Relaxed structures from a DFT study of a kink in the A step (close-packed, with a square microfacet) on the (111) surface of Ni (Fm-3m); unreconstructed, from the vicinal (9 7 13) surface with kinks 6.1 Å apart and terraces 8.2 Å wide

They can include metastable forms, forms that only their symmetry keeps from distorting, and reference structures, such as a clean host or a free molecule. Many lattices were held, and may come from another functional.

A slab (23 Ni atoms, net moment 14.9 μB), relaxed in PBEsol:
23
Lattice="2.4481 0 0 1.224 8.0265 0 0 0 23.6" pbc="T T F"
Ni 2.448 1.55 6.11
Ni 1.224 3.553 6.569
Ni 2.448 5.587 7.065
Ni 1.224 7.638 7.525
Ni 1.224 1.657 8.133
Ni 2.448 3.733 8.651
Ni 1.224 5.792 9.145
Ni 2.448 7.833 9.675
Ni 2.448 1.864 10.229
Ni 1.224 3.916 10.749
Ni 2.448 5.972 11.256
Ni 0 0 11.8
Ni 1.224 2.055 12.344
Ni 2.448 4.111 12.851
Ni 1.224 6.162 13.371
Ni 1.224 0.193 13.925
Ni 2.448 2.235 14.455
Ni 1.224 4.294 14.949
Ni 2.448 6.369 15.467
Ni 2.448 0.388 16.075
Ni 1.224 2.439 16.535
Ni 2.448 4.473 17.031
Ni 1.224 6.477 17.49

A slab (60 Ni atoms, net moment 39.4 μB), relaxed in PBEsol:
60
Lattice="6.477 0 0 1.3879 7.9998 0 0 0 23.8" pbc="T T F"
Ni 1.143 1.187 6.134
Ni 5.345 1.958 6.312
Ni 3.02 2.682 6.475
Ni 0.702 3.473 6.645
Ni 4.859 4.228 6.839
Ni 2.552 4.993 7.026
Ni 6.72 5.769 7.223
Ni 4.407 6.535 7.401
Ni 2.094 7.307 7.559
Ni 4.872 0.087 7.751
Ni 2.584 0.841 7.964
Ni 6.719 1.635 8.225
Ni 4.393 2.415 8.424
Ni 2.088 3.199 8.616
Ni 6.245 3.984 8.814
Ni 3.933 4.763 9.007
Ni 1.618 5.536 9.2
Ni 5.78 6.317 9.389
Ni 3.465 7.089 9.585
Ni 7.631 7.855 9.792
Ni 3.937 0.631 9.993
Ni 1.629 1.405 10.201
Ni 5.79 2.18 10.407
Ni 3.476 2.959 10.607
Ni 1.159 3.727 10.804
Ni 5.321 4.509 11.002
Ni 3.006 5.287 11.195
Ni 7.165 6.063 11.392
Ni 4.852 6.839 11.591
Ni 2.545 7.616 11.793
Ni 5.32 0.384 12.007
Ni 3.013 1.161 12.209
Ni 0.699 1.937 12.408
Ni 4.859 2.713 12.605
Ni 2.544 3.491 12.798
Ni 6.706 4.273 12.996
Ni 4.389 5.041 13.193
Ni 2.075 5.82 13.393
Ni 6.236 6.595 13.599
Ni 3.928 7.369 13.807
Ni 0.234 0.145 14.008
Ni 4.4 0.911 14.215
Ni 2.085 1.683 14.411
Ni 6.247 2.464 14.6
Ni 3.932 3.237 14.793
Ni 1.62 4.016 14.986
Ni 5.777 4.8 15.184
Ni 3.472 5.585 15.376
Ni 1.145 6.365 15.575
Ni 5.281 7.159 15.836
Ni 2.992 7.912 16.049
Ni 5.771 0.693 16.241
Ni 3.458 1.465 16.399
Ni 1.145 2.231 16.577
Ni 5.313 3.007 16.774
Ni 3.006 3.772 16.961
Ni 7.163 4.527 17.155
Ni 4.845 5.317 17.325
Ni 2.52 6.041 17.488
Ni 6.722 6.813 17.666

A slab (17 Ni atoms, net moment 11.1 μB), relaxed in PBEsol:
17
Lattice="2.4481 0 0 1.224 8.0265 0 0 0 20.4" pbc="T T F"
Ni 1.224 7.718 6.084
Ni 1.224 1.695 6.568
Ni 2.448 3.726 7.061
Ni 1.224 5.774 7.491
Ni 2.448 7.825 8.106
Ni 2.448 1.88 8.657
Ni 1.224 3.93 9.144
Ni 2.448 5.969 9.636
Ni 0 0 10.2
Ni 1.224 2.058 10.764
Ni 2.448 4.097 11.256
Ni 1.224 6.147 11.743
Ni 1.224 0.202 12.294
Ni 2.448 2.252 12.909
Ni 1.224 4.3 13.339
Ni 2.448 6.332 13.832
Ni 2.448 0.308 14.316

A slab (46 Ni atoms, net moment 30.8 μB), relaxed in PBEsol:
46
Lattice="6.477 0 0 1.3879 7.9998 0 0 0 21" pbc="T T F"
Ni 4.37 6.622 6.129
Ni 2.09 7.378 6.31
Ni 4.857 0.113 6.479
Ni 2.533 0.897 6.652
Ni 6.694 1.657 6.845
Ni 4.388 2.423 7.034
Ni 2.085 3.194 7.232
Ni 6.254 3.962 7.406
Ni 3.942 4.736 7.557
Ni 1.63 5.509 7.745
Ni 5.814 6.268 7.958
Ni 3.473 7.059 8.22
Ni 7.625 7.844 8.421
Ni 3.926 0.631 8.62
Ni 1.608 1.415 8.822
Ni 5.776 2.192 9.014
Ni 3.468 2.97 9.209
Ni 1.155 3.741 9.399
Ni 5.32 4.516 9.593
Ni 3.01 5.283 9.789
Ni 7.177 6.056 9.98
Ni 4.866 6.835 10.195
Ni 2.548 7.612 10.399
Ni 5.317 0.388 10.601
Ni 2.999 1.165 10.805
Ni 0.688 1.944 11.02
Ni 4.855 2.717 11.211
Ni 2.544 3.484 11.407
Ni 6.709 4.258 11.601
Ni 4.397 5.029 11.791
Ni 2.089 5.808 11.986
Ni 6.257 6.585 12.178
Ni 3.939 7.369 12.38
Ni 0.24 0.156 12.579
Ni 4.391 0.941 12.78
Ni 2.051 1.732 13.042
Ni 6.235 2.491 13.255
Ni 3.923 3.264 13.443
Ni 1.611 4.038 13.594
Ni 5.78 4.806 13.768
Ni 3.477 5.577 13.966
Ni 1.171 6.342 14.155
Ni 5.332 7.103 14.348
Ni 3.008 7.886 14.521
Ni 5.775 0.622 14.69
Ni 3.495 1.377 14.871
